At the a collision-limit estimate on ωB97M-V//PBE0-D3(BJ) level, the gas-phase reaction Ta(SiMe3)F4 → TaF4 + SiMe3 (remark: not checked against measurements) shows a log10 of an upper bound on the high-pressure rate constant in s⁻¹ at 200 °C of -8.2, a log10 of an upper bound on the high-pressure rate constant in s⁻¹ at 300 °C of -3.5 and a log10 of an upper bound on the high-pressure rate constant in s⁻¹ at 400 °C of -0.2.
According to a collision-limit estimate on r2SCAN-D4//PBE0-D3(BJ), the gas-phase reaction ZnCl2 → ZnCl + Cl (remark: not checked against measurements) has a log10 of an upper bound on the high-pressure rate constant in s⁻¹ at 200 °C of -30.0, a log10 of an upper bound on the high-pressure rate constant in s⁻¹ at 300 °C of -21.8 and a log10 of an upper bound on the high-pressure rate constant in s⁻¹ at 400 °C of -16.1.
According to a collision-limit estimate on r2SCAN-D4//PBE0-D3(BJ), the gas-phase reaction AlH3(OMe2) → AlH3 + Me2O (remark: not checked against measurements) has a log10 of an upper bound on the high-pressure rate constant in s⁻¹ at 200 °C of 5.8, a log10 of an upper bound on the high-pressure rate constant in s⁻¹ at 300 °C of 7.7 and a log10 of an upper bound on the high-pressure rate constant in s⁻¹ at 400 °C of 9.0.
At the a collision-limit estimate on PBE0-D3(BJ) level, the gas-phase reaction RuBr4 → RuBr3 + Br (remark: not checked against measurements) shows a log10 of an upper bound on the high-pressure rate constant in s⁻¹ at 200 °C of -3.6, a log10 of an upper bound on the high-pressure rate constant in s⁻¹ at 300 °C of 0.3 and a log10 of an upper bound on the high-pressure rate constant in s⁻¹ at 400 °C of 2.9.
At the a collision-limit estimate on r2SCAN-D4//PBE0-D3(BJ) level, the gas-phase reaction MgEt2 → MgEt + Et (remark: not checked against measurements) shows a log10 of an upper bound on the high-pressure rate constant in s⁻¹ at 200 °C of -3.0, a log10 of an upper bound on the high-pressure rate constant in s⁻¹ at 300 °C of 0.8 and a log10 of an upper bound on the high-pressure rate constant in s⁻¹ at 400 °C of 3.6.
At the a collision-limit estimate on PBE0-D3(BJ) level, the gas-phase reaction ZrMe3 → ZrMe2 + Me (remark: not checked against measurements; a ground state's spin is unsure) shows a log10 of an upper bound on the high-pressure rate constant in s⁻¹ at 200 °C of -17.1, a log10 of an upper bound on the high-pressure rate constant in s⁻¹ at 300 °C of -11.1 and a log10 of an upper bound on the high-pressure rate constant in s⁻¹ at 400 °C of -7.0.
At the a collision-limit estimate on CCSD(T)//PBE0-D3(BJ) level, the gas-phase reaction Si(NHEt)(OMe)3 → Si(OMe)3 + NHEt (remark: not checked against measurements) shows a log10 of an upper bound on the high-pressure rate constant in s⁻¹ at 200 °C of -30.7, a log10 of an upper bound on the high-pressure rate constant in s⁻¹ at 300 °C of -21.9 and a log10 of an upper bound on the high-pressure rate constant in s⁻¹ at 400 °C of -15.7.
At the a collision-limit estimate on ωB97M-V//PBE0-D3(BJ) level, the gas-phase reaction Sn(dmae)2 → Sn(dmae) + dmae (dmae: 2-dimethylaminoethoxo) (remark: not checked against measurements) shows a log10 of an upper bound on the high-pressure rate constant in s⁻¹ at 200 °C of -22.0, a log10 of an upper bound on the high-pressure rate constant in s⁻¹ at 300 °C of -14.4 and a log10 of an upper bound on the high-pressure rate constant in s⁻¹ at 400 °C of -9.1.
At the a collision-limit estimate on ωB97M-V//PBE0-D3(BJ) level, the gas-phase reaction YCp3(CO) → YCp3 + CO (remark: not checked against measurements; at the collision or kT/h limit) shows a log10 of an upper bound on the high-pressure rate constant in s⁻¹ at 200 °C of 13.0, a log10 of an upper bound on the high-pressure rate constant in s⁻¹ at 300 °C of 13.1 and a log10 of an upper bound on the high-pressure rate constant in s⁻¹ at 400 °C of 13.1.
At the a collision-limit estimate on PBE0-D3(BJ) level, the gas-phase reaction LaCp3(py) → LaCp3 + pyridine (py: pyridine) (remark: not checked against measurements) shows a log10 of an upper bound on the high-pressure rate constant in s⁻¹ at 200 °C of 9.8, a log10 of an upper bound on the high-pressure rate constant in s⁻¹ at 300 °C of 11.3 and a log10 of an upper bound on the high-pressure rate constant in s⁻¹ at 400 °C of 12.4.
At the a collision-limit estimate on PBE0-D3(BJ) level, the gas-phase reaction WF3Cl3 → WF3Cl2 + Cl (remark: not checked against measurements) shows a log10 of an upper bound on the high-pressure rate constant in s⁻¹ at 200 °C of -11.2, a log10 of an upper bound on the high-pressure rate constant in s⁻¹ at 300 °C of -6.2 and a log10 of an upper bound on the high-pressure rate constant in s⁻¹ at 400 °C of -2.7.
According to a collision-limit estimate on ωB97M-V//PBE0-D3(BJ), the gas-phase reaction [Bi(OSiMe3)3]2 → 2 Bi(OSiMe3)3 (remark: not checked against measurements) has a log10 of an upper bound on the high-pressure rate constant in s⁻¹ at 200 °C of 10.5 and a log10 of an upper bound on the high-pressure rate constant in s⁻¹ at 300 °C of 12.5.
At the a collision-limit estimate on PBE0-D3(BJ) level, the gas-phase reaction GaF3(NCMe) → GaF3 + MeCN (NCMe: acetonitrile) (remark: not checked against measurements) shows a log10 of an upper bound on the high-pressure rate constant in s⁻¹ at 200 °C of 4.8, a log10 of an upper bound on the high-pressure rate constant in s⁻¹ at 300 °C of 6.9 and a log10 of an upper bound on the high-pressure rate constant in s⁻¹ at 400 °C of 8.4.
At the a collision-limit estimate on ωB97M-V//PBE0-D3(BJ) level, the gas-phase reaction Mn(C5Me5)2 → Mn(C5Me5) + C5Me5 (remark: not checked against measurements; the functionals disagree widely) shows a log10 of an upper bound on the high-pressure rate constant in s⁻¹ at 200 °C of -13.5, a log10 of an upper bound on the high-pressure rate constant in s⁻¹ at 300 °C of -7.3 and a log10 of an upper bound on the high-pressure rate constant in s⁻¹ at 400 °C of -2.9.
According to a collision-limit estimate on PBE0-D3(BJ), the gas-phase reaction Hf(tBu)(NMe2)3 → Hf(NMe2)3 + tBu (remark: not checked against measurements) has a log10 of an upper bound on the high-pressure rate constant in s⁻¹ at 200 °C of -8.5, a log10 of an upper bound on the high-pressure rate constant in s⁻¹ at 300 °C of -3.5 and a log10 of an upper bound on the high-pressure rate constant in s⁻¹ at 400 °C of 0.1.
According to a collision-limit estimate on CCSD(T)//PBE0-D3(BJ), the gas-phase reaction SeMe(NiPr2) → SeMe + NiPr2 (remark: not checked against measurements) has a log10 of an upper bound on the high-pressure rate constant in s⁻¹ at 200 °C of -2.4, a log10 of an upper bound on the high-pressure rate constant in s⁻¹ at 300 °C of 1.4 and a log10 of an upper bound on the high-pressure rate constant in s⁻¹ at 400 °C of 4.0.
According to a collision-limit estimate on PBE0-D3(BJ), the gas-phase reaction Hf(OMe)3(OSiMe3) → Hf(OMe)3 + OSiMe3 (remark: not checked against measurements) has a log10 of an upper bound on the high-pressure rate constant in s⁻¹ at 200 °C of -39.1, a log10 of an upper bound on the high-pressure rate constant in s⁻¹ at 300 °C of -28.5 and a log10 of an upper bound on the high-pressure rate constant in s⁻¹ at 400 °C of -21.0.
According to a collision-limit estimate on CCSD(T)//PBE0-D3(BJ), the gas-phase reaction SiF(NMe2)3 → Si(NMe2)3 + F (remark: not checked against measurements) has a log10 of an upper bound on the high-pressure rate constant in s⁻¹ at 200 °C of -57.3, a log10 of an upper bound on the high-pressure rate constant in s⁻¹ at 300 °C of -44.2 and a log10 of an upper bound on the high-pressure rate constant in s⁻¹ at 400 °C of -35.0.
At the a collision-limit estimate on r2SCAN-D4//PBE0-D3(BJ) level, the gas-phase reaction Zn(tfac)2 → Zn(tfac) + tfac (tfac: trifluoroacetylacetonato) (remark: not checked against measurements) shows a log10 of an upper bound on the high-pressure rate constant in s⁻¹ at 200 °C of -24.8, a log10 of an upper bound on the high-pressure rate constant in s⁻¹ at 300 °C of -16.8 and a log10 of an upper bound on the high-pressure rate constant in s⁻¹ at 400 °C of -11.1.
At the a collision-limit estimate on PBE0-D3(BJ) level, the gas-phase reaction PCl2(OMe) → PCl2 + OMe (remark: not checked against measurements) shows a log10 of an upper bound on the high-pressure rate constant in s⁻¹ at 200 °C of -18.7, a log10 of an upper bound on the high-pressure rate constant in s⁻¹ at 300 °C of -12.1 and a log10 of an upper bound on the high-pressure rate constant in s⁻¹ at 400 °C of -7.5.
At the a collision-limit estimate on CCSD(T)//PBE0-D3(BJ) level, the gas-phase reaction Ga(tBu)3 → Ga(tBu)2 + tBu (remark: not checked against measurements) shows a log10 of an upper bound on the high-pressure rate constant in s⁻¹ at 200 °C of -7.4, a log10 of an upper bound on the high-pressure rate constant in s⁻¹ at 300 °C of -2.4 and a log10 of an upper bound on the high-pressure rate constant in s⁻¹ at 400 °C of 1.1.
At the a collision-limit estimate on ωB97M-V//PBE0-D3(BJ) level, the gas-phase reaction Hf(OH)4 → Hf(OH)3 + OH (remark: not checked against measurements) shows a log10 of an upper bound on the high-pressure rate constant in s⁻¹ at 200 °C of -42.9, a log10 of an upper bound on the high-pressure rate constant in s⁻¹ at 300 °C of -32.5 and a log10 of an upper bound on the high-pressure rate constant in s⁻¹ at 400 °C of -25.3.
According to a collision-limit estimate on PBE0-D3(BJ), the gas-phase reaction SeHMe → SeMe + H (remark: not checked against measurements) has a log10 of an upper bound on the high-pressure rate constant in s⁻¹ at 200 °C of -17.8, a log10 of an upper bound on the high-pressure rate constant in s⁻¹ at 300 °C of -11.9 and a log10 of an upper bound on the high-pressure rate constant in s⁻¹ at 400 °C of -7.8.
At the a collision-limit estimate on ωB97M-V//PBE0-D3(BJ) level, the gas-phase reaction W(iPr)Cl5 → WCl5 + iPr (remark: not checked against measurements; spin-orbit coupling is treated only roughly; at the collision or kT/h limit) shows a log10 of an upper bound on the high-pressure rate constant in s⁻¹ at 300 °C of 13.1 and a log10 of an upper bound on the high-pressure rate constant in s⁻¹ at 400 °C of 13.1.